First-principles data

| compound | case | method | remark | infrared intensity (per cell, field normal to the surface) [km/mol] |
|---|---|---|---|---|
| OH-terminated α-cristobalite SiO₂(101) with 4.9 single Si-OH groups per nm² | band of the symmetric N-C stretch of CH3 bonded to N (mixed with the torsion of OH bonded to Si; the lower in wavenumber of 2 such; one mode per cell) at the reacting site after the step O-SiMe3* + SiH(NMe2)3 → O-SiH(NMe2)2* + SiMe3(NMe2) (earlier: SiMe3(NMe2) binds at O-H and loses NMe2 as HNMe2), cell area 1.6 nm² | r2SCAN+rVV10 | not checked against measurements; the product may have lower forms | 5.3 |